Simulation summary

Task: estimate the r2SCAN on HSE06 geometries result for the In–Li complex (In_Ga–Li_Ga) in wurtzite gallium mononitride (space group P6₃mc) (charge -1, spin 1/2, about Cs symmetry, nucleus: N with 4 Ga at 1.95 to 1.96 Å, 2.98 Å from the atom with the most spin, mean of 2 alike).
Answer: quadrupole coupling eQVzz/h of ¹⁴N 0.23 MHz and net spin on the atom (in its Voronoi cell) 0.049 electrons

Q: What does harmonic transition-state theory on rev-vdW-DF2 give for the reaction Ru(PhEt)(chd)* → Ru(chd)* + PhEt* on Ru(10-15) precovered with 5.9 NH per nm² (1.69 nm² cell, PhEt: ethylbenzene, chd: 1,3-cyclohexadiene) (remark: this method missed its lab check on clean surfaces' barriers; a bond is so stretched that an adsorbate may be little more than its pieces; the layer rearranges into a higher form than its reference, and a lower one may exist; an adsorbate's ring lies on the surface, and has nearly left its metal; it may split as it lands; the search may have missed a lower arrangement of the layer; may be too fast, as any rise to the separated fragments isn't counted)?
A: The log10 of the forward rate constant in s⁻¹ (200 °C) is 8.3, the log10 of the forward rate constant in s⁻¹ (300 °C) is 9.1 and the log10 of the forward rate constant in s⁻¹ (400 °C) is 9.7.

Q: What does rev-vdW-DF2 give for a 5-atom Nb cluster on bare GaAs(110) (unreacted with the surface) (remark: the same calculation in r2SCAN+rVV10 missed its lab check; an atom lies within the surface; rests on an intact structure that is metastable against reacting with the surface; the flat form isn't level)?
A: The energy of the heaped or upright form less the flat-lying form is -1.31 eV.

Q: What does DFT-PBEsol give for Mg at the Σ17 (530)[001] symmetric tilt grain boundary in bcc Mo (1.15 solute atoms per nm²) (remark: the same calculation in r2SCAN missed its lab check)?
A: The segregation energy from its most stable site in bulk Mo (negative if bound) (most stable site) is -0.29 eV.

Q: What does DD-PBE0 on HSE06 geometries give for Hf on Al's site next to a vacancy of O in alpha-Al2O3 (space group R-3c) (charge -2, spin 1/2, about C1 symmetry, nucleus: Hf with 5 O at 2.10 to 2.33 Å, part of the defect and with the most spin)?
A: The net spin on the atom (in its Voronoi cell) is 0.442 electrons.

Q: What does DFT (r2SCAN) give for a Ga atom (bonded to 4 O; 3.55 Å from the defect) (the higher in coupling of 2 such) at an O vacancy with one H 2.2 Å away (charge -1; as H on metal; the missing O was bonded to 2 In and 1 Zn; the metals nearest to the vacant site are Zn at 1.7 Å, In at 2.0 Å, In at 2.4 Å, Zn at 2.9 Å and Ga at 3.5 Å) in amorphous 2:1:2 indium-gallium-zinc oxide (remark: such values missed their lab check; a learned potential made the glass; metals trap two of the electrons, and in HSE06 such forms are almost never as stable as charge +1)?
A: The quadrupole coupling C_Q of ⁷¹Ga is 21.6 MHz and the field-gradient asymmetry η is 0.36.

Task: estimate the LAK ΔSCF on r2SCAN geometries result for an In atom (neighbours O at 2.10, 2.12, 2.13 and 2.23 Å; H at 1.84 Å; nearest metal In at 3.14 Å; 1.84 Å from the defect) at interstitial H (charge -1; as H on metal; nearest metals In at 1.8 Å, In at 2.0 Å, In at 3.1 Å, In at 3.2 Å and In at 3.2 Å) in a-In₂O₃ (remark: not checked against measurements; a learned potential made the glass; usually not the lowest form at this charge; without the cell's charged background, about 0.2 eV higher per unit of positive charge).
Answer: core-level In 3d binding-energy shift (relative to its element's mean in the defect-free film) -0.28 eV

Q: What does r2SCAN+rVV10//rev-vdW-DF2 give for the dissociation step *SiH₂N(CH₃)₂ → *N(CH₃)₂ + *SiH₂ on the (0001) facet of Ti₅Si₃ terminated by both Si and Ti (remark: the same calculation in rev-vdW-DF2 missed its lab check; run without spin, with rev-vdW-DF2's change with spin added; the program warned about an electronic state)?
A: The activation barrier from the adsorbed reactant is 1.36 eV.

Q: What does DFT-PBEsol give for MgF2 (space group P42/mnm) (rutile-type structure, in shear on (010) along [001], other stresses relaxed) (remark: the same calculation in r2SCAN missed its lab check)?
A: The ideal shear strength (first peak of the true stress) is 12.7 GPa.

Task: estimate the r2SCAN molecular dynamics result for the recoil ejection of SiF from the surface of Si(110), with one H on each top Si atom, then modified (H replaced by F: 7.2 per nm²) (kick along the outward normal to the group SiF as a whole, which has 3 Si-Si bonds to the surface and whose Si lies 1.33 Å below the highest atom, 1.25 nm² cell at 0 K, one trajectory after a recoil of 8.874 eV).
Answer: rise of the SiF (at 115.29 fs) 3.51 Å and rise of the SiF (at 155.79 fs) 4.00 Å

Task: estimate the r2SCAN ΔSCF on r2SCAN+rVV10 geometries result for a Cl atom (in Cl4Mo; bonded to Mo, and to Pd of the surface; one of 4 alike) of the adsorbed product of the step MoCl5 → MoCl4* + Cl* on bare Pd(111) slab (coverage 0.95 per nm²) (remark: not checked against measurements; may be in another magnetic state; the product may have lower forms).
Answer: initial-state part of the Cl 2p3/2 shift (relative to Cl bonded to H in gaseous HCl, after adding the adsorbate-free surface's work function) 0.36 eV

Task: estimate the PBEsol on r2SCAN+rVV10 geometries result for a substrate-free HfO₂ film 6 cation layers thick, cut parallel to the (101) plane of the tetragonal P42/nmc crystal (indexed on a 3.6 × 3.6 × 5.2 Å cell, with 2 H2O taken up on each face, doped with 1 Al for Hf and 1 interstitial H per 45 Å² cell, dopants in the middle layers) (remark: not checked against measurements; the doped film is only metastable; sensitive to the arrangement of H; its sign can depend on which middle layer the dopants took).
Answer: change on doping in the vacuum-level step (face with the higher vacuum level before doping minus face with the lower vacuum level before doping) 0.18 eV

Task: estimate the DD-RSH-CAM result for a Pt dopant on an Y site in trigonal yttrium oxide fluoride.
Answer: distance from the Pt atom to its nearest neighbour, O (charge 0) 1.90 Å, displacement of the Pt atom from the lattice site (charge 0) 1.00 Å, distance from the Pt atom to its nearest neighbour, O (charge -1) 1.96 Å, displacement of the Pt atom from the lattice site (charge -1) 1.16 Å, distance from the Pt atom to its nearest neighbour, O (charge -2) 2.05 Å and displacement of the Pt atom from the lattice site (charge -2) 1.07 Å

Q: What does BEEF-vdW on rev-vdW-DF2 geometries give for an ordered monolayer of the carboxylic acid C12H24O2 (R-COOH → RCOO* + H*, R = undecyl, H* on a surface anion) on pristine (110) surface of rutile TiO₂ (5.23 molecules per nm², 2 per cell) (remark: this kind of calculation missed its lab check; sensitive to the slab's thickness; such changes were mostly too negative; not every molecule is bonded to the surface; protons moved, so the layer isn't quite the equation's product)?
A: The change in work function on coating (the step in the vacuum level, with no band bending) is -1.96 eV.

Q: What does r2SCAN with a full core hole give for an O atom (neighbours Ga at 1.86 Å (which has 4 O), Ga at 1.92 Å (4 O), Ga at 1.95 Å (5 O)) in amorphous indium gallium oxide with an atomic In:Ga ratio of 2:1 (defect-free, quenched sample 1, 1 eV broadening, energy scale calibrated to ZnO's measured peak) (remark: not checked against measurements; a learned potential made the glass)?
A: The peak cross-section of the O K-edge absorption (the only peak) is 1.64 Mb.

Task: estimate the hybrid DFT (HSE06) result for S migration by the interstitial mechanism in 3C-SiC (space group F-43m) (path: the lowest for long-range travel, charge 0) (remark: depends on the cell's size; not checked against measurements).
Answer: lowest principal value of the saddle's elastic dipole less the ground state's orientation average (positive if it expands the crystal) -15.0 eV, middle principal value of the saddle's elastic dipole less the ground state's orientation average (positive if it expands the crystal) 8.2 eV and highest principal value of the saddle's elastic dipole less the ground state's orientation average (positive if it expands the crystal) 10.0 eV

Task: estimate the ωB97M-V/C-PCM//B3LYP-D4 result for HF₂⁻-mediated Ge–Si bond breaking with NH₄⁺ participation in the SiGe model compound GeH(SiH₃)(OH)-SiH₃ in water (3 further explicit waters, etchant at 1 mol/L, its parts already together, direct path with no adduct) (remark: this method missed its lab check).
Answer: Gibbs energy of the reactant complex relative to the separated reactants (25 °C) 27.3 kJ/mol, Gibbs energy of the transition state relative to the separated reactants (Ge-F forms, Ge-Si breaks and 2 H transfers, 25 °C) 149.8 kJ/mol and Gibbs energy of the product complex relative to the separated reactants (25 °C) -13.3 kJ/mol

Q: What does rev-vdW-DF2 give for adsorbed Al(CH₃)F on Al/Ru-terminated RuAl(110) (remark: this method missed its lab check; some starts fell apart, so it may be short-lived)?
A: The formation energy (against Al(s), CH4(g), HF(g) and H2(g)) is -2.31 eV.

Task: estimate the ωB97M-V//ωB97X-D3(BJ) result for the homogeneous gas reaction in which TaHI₄ and SiH₄ swap ligands to yield TaH₂I₃ and SiH₃I (remark: not checked against measurements).
Answer: activation enthalpy at 298 K (from separated reactants, singlet path) 77.6 kJ/mol

Task: estimate the PBE0-D4//rev-vdW-DF2 result for the sublimation 2 Ho(O2CtBu)3(s) → Ho2C30H54O12(g) (chain structure, space group P63/m, an ordered model of a disordered crystal) (remark: the same calculation in rev-vdW-DF2 missed its lab check on differences between like compounds; the volume may be wrong, to judge by measurements).
Answer: static sublimation energy (no vibrations) 284.9 kJ/mol and sublimation enthalpy at 298 K 280.3 kJ/mol

Q: What does transition-state theory on HSE06-D3(BJ)//r2SCAN+rVV10 with a ωB97M-V cluster correction give for the etch step (*Ge)3GeCl + Cl2(g) → (*Ge)2GeCl2 + *GeCl (Cl2 breaking the Ge-Ge back bond) on (111) surface of germanium with every outermost atom terminated by a single hydrogen atom (1.25 nm² cell) (remark: r2SCAN+rVV10 missed its lab check on barriers; a lower path may exist)?
A: The log10 of the rate of crossing the barrier in s⁻¹ (from the gas at 1 Torr, per free site, 25 °C) is -17.5, the log10 of the rate of crossing the barrier in s⁻¹ (from the gas at 1 Torr, per free site, 250 °C) is -8.8, the log10 of the rate of crossing the barrier in s⁻¹ (from the gas at 1 Torr, per free site, 600 °C) is -4.1, the log10 of the rate constant of crossing the barrier in s⁻¹ (from the adsorbed state, 25 °C) is -10.7 and the log10 of the rate constant of crossing the barrier in s⁻¹ (from the adsorbed state, 250 °C) is -0.8.

Q: What does rev-vdW-DF2 give for AlH2(EtCp) adsorbed on Al-terminated Ni2Al3(10-11) (remark: an adsorbate's ring lies on the surface, and has nearly left its metal)?
A: The zero-point energy change on adsorption is -0.03 eV, the net Bader charge on the adsorbate is -2.94 e, the work function change on adsorption (one adsorbate per 1.21 nm²) is 0.07 eV and the highest harmonic wavenumber of the adsorbate is 3001 cm-1.

Q: What does harmonic transition-state theory on optB88-vdW//rev-vdW-DF2 give for *CH₃C(CH₂)CH₃ → *CH₃C(CH)CH₃ + *H on Mo₅Si₃(110) (Si-terminated) (remark: the same calculation in rev-vdW-DF2 missed its lab check on barriers)?
A: The log10 of the forward rate constant in s⁻¹ (200 °C) is 5.3, the log10 of the forward rate constant in s⁻¹ (300 °C) is 6.6, the log10 of the forward rate constant in s⁻¹ (400 °C) is 7.5, the log10 of the backward rate constant in s⁻¹ (300 °C, per site at unit coverages) is 7.7 and the log10 of the reaction probability per collision from the gas (300 °C) is -0.2.

Task: estimate the r2SCAN+rVV10 result for the reaction O-Zr(C5H5)(NMe2)2* + H2 → O-ZrH(C5H5)(NMe2)* + HNMe2 (co-reactant's ligand exchange; following O-H* + ZrCp(NMe2)3 → O-Zr(C5H5)(NMe2)2* + HNMe2; the grafted Zr is bonded to one O of the surface) on (101) face of α-cristobalite (SiO₂) bearing 4.9 single silanols (≡Si–OH) per square nanometre (1.63 nm² cell) (remark: this method missed its lab check on barriers).
Answer: activation barrier (from the adsorbed state) 0.99 eV and transition-state energy (relative to the separated reactants) 0.90 eV

Task: estimate the DFT (r2SCAN) result for an O atom (neighbours Ga at 1.86 Å (which has 4 O), Ga at 1.87 Å (5 O), In at 2.05 Å (5 O); 3.35 Å from the defect) at an O vacancy (charge 0; the missing O was bonded to 1 In and 2 Ga; nearest metals Ga at 1.3 Å, Ga at 1.4 Å, In at 2.6 Å, Ga at 3.3 Å and In at 3.7 Å) in amorphous In-Ga oxide (In:Ga = 1:5) (remark: not checked against measurements; a learned potential made the glass; with the core hole its sign may differ).
Answer: initial-state O 1s binding-energy shift (relative to its element's mean in the defect-free film) 0.14 eV and initial-state O 1s binding-energy shift (relative to the same atom without the defect) -0.30 eV

Task: estimate the r2SCAN+rVV10//rev-vdW-DF2 result for the reaction CN* → C* + N* on Al/Co-terminated CoAl(110) precovered with 6.6 AlCl per nm² (0.91 nm² cell) (remark: not checked against measurements; an adsorbed state may be short-lived; the slab's lower magnetic state isn't used).
Answer: reaction energy (each species adsorbed separately) 0.33 eV

Task: estimate the DD-PBE0 on r2SCAN geometries result for an extra Ge atom in organosilicate glass (SiCOH) with CH₂ as a quarter of its bridges (mean over cells' lowest sites) (remark: not checked against measurements; the glass is a bond-switching model).
Answer: transition level above valence band (+2/+1) 2.85 eV and transition level above valence band (+1/0) 3.39 eV

Q: What does r2SCAN+rVV10 + harmonic transition-state theory on rescaled rev-vdW-DF2 geometries and vibrations give for inward diffusion of B at the Si/Ti-terminated C54-TiSi2(131) surface (axes a < b < c, 1.4 B atoms/nm², from its most stable site up to 2.15 Å deep to that 2.15 to 4.3 Å deep) (remark: not checked against measurements; the saddle leads to a state with a displaced host atom)?
A: The log10 of the rate constant in s⁻¹ (200 °C) is -0.2, the log10 of the rate constant in s⁻¹ (300 °C) is 2.1 and the log10 of the rate constant in s⁻¹ (400 °C) is 3.7.

Q: What does HSE06 on r2SCAN geometries give for an O atom (bonded to 2 In and 2 Ga at 1.87 to 2.45 Å) in amorphous indium gallium oxide with an atomic In:Ga ratio of 3:1 (defect-free, quenched sample 6) (remark: such values missed their lab check; a learned potential made the glass)?
A: The quadrupole coupling C_Q of ¹⁷O is 2.97 MHz.

Q: What does ωB97X-D3(BJ) give for the Co(PF₃)₄ + HCl abstraction channel of the gas-phase Cl + CoH(PF₃)₄ reaction?
A: The Hirshfeld charge on the Co in the first product is -0.24 e, the Cl-H distance (new bond in the second product) is 1.28 Å, the Cl-H Mayer bond order (new bond in the second product) is 0.99 and the Hirshfeld charge on the Cl in the second product is -0.13 e.

Q: What does rev-vdW-DF2 on r2SCAN+rVV10 geometries give for one Nb atom on free-standing monolayer InSe with one Se vacancy in the upper face (remark: not checked against measurements; the highest hop lies on one face, not in the crossing; assumes that the spin changes freely)?
A: The barrier to pass through the sheet from its deepest site is 1.46 eV.

Q: What does hybrid DFT (HSE06) give for charge-compensated Al-doped tetragonal Hf₀.₇₅Zr₀.₂₅O₂ (P42/nmc) with Al on 6.25% of cation sites and vacancies on 1.56% of O sites (stress-free, one quasi-random Hf23Zr7Al2O63 cell) (remark: not checked against measurements; the tetragonal cell is distorted, and is tetragonal only on average; the cell is held, and may deform if free)?
A: The mean optical permittivity is 4.40.